Calculations on [Fe(C2H3O2)(H2O)5]²⁺(aq) ⇌ [Fe(C2H3O2)(OH)(H2O)4]⁺(aq) + H⁺(aq) (ligand, in any protonation state: acetate) with PBE0-D3(BJ)/SMD//B3LYP-D4 with 12 explicit outer waters (remark: the same calculation in ωB97M-V/SMD missed its lab check; the method's mean absolute error on like measurements is 2.2 log units) yield a −log Ka at 25 °C of 1.4.

With HSEsol, we obtain for a pair made of a Zn vacancy and a W-for-In substitution in indium gallium zinc oxide [P2/m] (ordered-cation model, ground-state structure for each q) (remark: not checked against measurements) an E(0/+) - E_VBM of 2.78 eV, a rate of change with pressure of ET − EV for the (+1/0) level of -6 meV/GPa and a rate of change with pressure of EC − ET for the (+1/0) level of 29 meV/GPa.

With harmonic transition-state theory on rev-vdW-DF2, we obtain for the reaction Mo(Cp)* + H* → Mo* + CpH* on Mo(111) (remark: this method missed its lab check on barriers; only an estimate, as no saddle converged) a log10 of the forward rate constant in s⁻¹ at 200 °C, per site at unit coverages of -9.3, a log10 of the forward rate constant in s⁻¹ at 300 °C, per site at unit coverages of -5.5, a log10 of the forward rate constant in s⁻¹ at 400 °C, per site at unit coverages of -2.8 and a common logarithm of the rate constant of the back reaction in s⁻¹ per site, at 300 °C and unit coverages of 5.9.

With PBE0-D3(BJ)/SMD//B3LYP-D4 with no outer waters, we obtain for the aqueous conversion of [Ti(C3H3O4)2(OH)2(H2O)] (distorted octahedral, singlet, ligand bound by 3 carboxyl O, protonated at carboxyl O ×2) to [Ti(C3H2O4)(C3H3O4)(OH)(H2O)] (octahedral, singlet, ligand bound by 4 carboxyl O, protonated at carboxyl O) (balanced by liquid water; ligand, in any protonation state: malonate) (remark: not checked against measurements) a Gibbs energy change under standard-state conditions at 25 °C of -1.0 kJ mol⁻¹.

With B3LYP-D4/C-PCM, we obtain for the second intermediate in the aqueous cleavage of the Si-N bond of Si(NH2)3-N(SiH3)2 (a cluster model of silicon nitride) by H3PO4 with H3O⁺ (3 further explicit waters, etchant at 1 mol/L, its parts already together, associative path; at this point: adduct) a Si–N distance to the leaving group of 1.722 Å, an internuclear separation R(Si–O) of the new bond of 1.643 Å and a ∠(new ligand–central atom–leaving group) of 116 degrees.

With PBEsol ΔSCF on r²SCAN+rVV10 geometries, we obtain for a surface Ru atom (bonded to H, 6 Al and 4 Ru, and to C and Zn of the adsorbate; 0.2 Å above the adsorbate-free surface's top heavy atom; one of 2 alike) beside intact adsorbed ZnEt2 on pristine RuAl (110) facet (adsorption density 1.00 nm⁻²) (remark: its lab check passed, but had no case like this; at best metastable, as a reacted form is lower) a Ru 3d5/2 binding energy shift relative to the substrate peak of 0.28 eV.

With LAK + Landauer transport, we obtain for the contact between the (0001) faces of hexagonal close-packed rhenium and hexagonal close-packed ruthenium (bottom → top, ε_max = 1%, close-packed rows ∥) (remark: the same calculation in r2SCAN missed its lab check; an idealized interface; may not be converged) a Sharvin-corrected specific resistance of 0.519 fΩ m², a mean electron reflectivity seen from the lower Re of 42.2 %, a mean reflection coefficient for electrons arriving from the top Ru layer of 48.2 % and an area-normalized Landauer conductance of 0.8713 ×10¹⁵ S/m².

Calculations on a pair made of a H interstitial defect and a Mg vacancy in rock-salt magnesia (charge q = +1, electron spin 1, symmetry ≈ Cs) with r²SCAN on HSE06 geometries (remark: HSE06, which gave the structure, may spread the hole too far) yield a net unpaired spin on all hydrogen atoms combined of 0.00 electrons, a net unpaired spin on all magnesium atoms combined of -0.05 electrons and a net unpaired spin on all oxygen atoms combined of 2.05 electrons.